Calculations on SrAu₆Si (R3̄m) with GGA-PBEsol yield a calculated band gap of 0.00 eV.

With r²SCAN, we obtain for TaWSe₃Te (P3m1) a density of states within about 0.4 eV of the Fermi level of 0.386 states/eV per atom.

Calculations on a Biᵢ⁰ center in Cs₄Ag₂PBi (Amm2) (supercell size: 32 atoms, reference: pure elements) with HSE (remark: doubtful: it includes the strain energy of another functional's geometry) yield a formation energy of 1.36 eV.

With r²SCAN, we obtain for Fe2CrMn (Immm) (remark: doubtful) a volume of 12.3 Å³/atom.

With HSE, we obtain for a (100)-oriented MgGa₂GeO₆ surface (C2/c) (8.3 Å slab) a surface energy of 0.17 J/m2.

With HISS, we obtain for Sr₃Mg₂ (P4/mmm) a calculated band gap of 0.00 eV.

With GFN1-xTB (tight binding), we obtain for a P_Se center (next to 1 Ca and 3 Mo) in Chevrel phase CaMo₆Se₈ (1 out of 16) a density of states within about 0.4 eV of the Fermi level of 0.765 states/eV per atom.

With MACE-MPA-0 (machine-learned potential), we obtain for Mo₆RhPb (Pm3̄) a volume of 16.2 Å³/atom.

Calculations on a (100)-oriented Mg₃SnSe₄ surface (I4̄2m) (9.2 Å slab) with MS0 (remark: doubtful: it includes the strain energy of another functional's geometry) yield a surface energy of 0.86 J/m2.

With BEEF-vdW, we obtain for a (010)-oriented Ba₂ZnNAs surface (P2₁/m) (8.3 Å slab) a calculated band gap of 0.62 eV.

With DD-r2SCANH, we obtain for a neutral Br vacancy (1-fold site) in TeBr4 (C2/c) (30-atom cell) (remark: doubtful: differences from other cells or methods may come from unequal k-meshes, smearings or other settings) a largest spin moment on one atom of 0.554 μB.

With r2SCAN+rVV10, we obtain for CoAuSn₆ (R3̄) a density of states within about 0.4 eV of the Fermi level of 0.480 states/eV per atom.

With HSE, we obtain for a Se_O center (site 1 of 4) in modified spinel Zn₂SiO₄ (1 out of 16) a lattice constant a of 5.709 Å, a lattice constant b of 11.91 Å, a lattice constant c of 8.759 Å, a mean distance from the doped site to its 2 nearest neighbours of 2.196 Å and a change in volume per atom of 7.064 %.

With HSE, we obtain for W substituting for Nb in Nb4BSi (P4/mcc) (1 in 16) (remark: doubtful: the cells may differ in a second way, such as a distortion that only some of them made, so their differences needn't come from the stated change) a substitution energy of 0.54 eV.

Calculations on a (110)-oriented Hf₂RuRh surface (P4/mmm) (4.5 Å slab) with HSE yield a density of states within about 0.2 eV of the Fermi level of 0.474 states/eV per atom.

With GGA-PBEsol, we obtain for La3Cu (Imm2) a formation energy of -0.01 eV/atom.